We ran HSE06 on a configurationally random alloy of TixZr1−xS2 (x = 0.103) (P-3m1, #164) and found that its energy of the lowest conduction band near the k-point (0, 0.35, 0.33) above the valence-band top is 1.73 eV.